Computed values

Formula, Case, Method, Si(central)–N(leaving) Wiberg index, IAO partial charge of the central Si [e], IAO partial charge of the leaving nitrogen atom [e], Si–O Wiberg index for the newly created bond
third intermediate in the aqueous cleavage of the Si-N bond of Si(NH2)3-NHSi(OH)3 (a cluster model of silicon nitride) by acid hydrolysis with H3O⁺, "3 further explicit waters, etchant at 1 mol/L, associative path; at this point: adduct", ωB97M-V/SMD//B3LYP-D4, 0.75, 1.75, -1.21, 0.72